{"compound": "wurtzite AlN", "space_group": "P63mc", "system": "Zr on Al's site next to a vacancy of Al, charge -1, spin 1/2, about C1 symmetry, nucleus: N with 4 Al at 1.89 to 1.90 Å, 2.89 Å from the atom with the most spin, the higher in isotropic coupling's size of 2 such", "method": "r2SCAN on HSE06 geometries", "¹⁴N nuclear quadrupole coupling constant [MHz]": -0.05, "net spin within the atom's Voronoi cell [electrons]": 0.037}
{"compound": "wurtzite GaN", "system": "B_Ga-Sc_Ga complex, charge +1, spin 1/2, about Cs symmetry, nucleus: N with 3 Ga at 1.94 to 1.96 Å, with the most spin", "method": "r2SCAN on HSE06 geometries", "¹⁴N nuclear quadrupole coupling constant [MHz]": 4.02, "net spin within the atom's Voronoi cell [electrons]": 0.785}